Task: estimate the r2SCAN result for AgCu2TeS (space group P21/m).
Answer: spectral reflectance R(λ) at 450 nm 26 %, spectral reflectance R(λ) at 550 nm 23 %, spectral reflectance R(λ) at 633 nm 13 % and spectral reflectance R(λ) at 650 nm 11 %